[r2SCAN] an N vacancy with added H near the interface of Al2O3 on GaN(0001), 6.2 Å into the GaN from interface 2, the N face, (000-1), of GaN against Al2O3 (remark: one site in one model; not checked against measurements): hydrogen binding energy (> 0 if bound) relative to the interstitial 5.1 Å within GaN, E_F at the CBM of GaN = 1.96 eV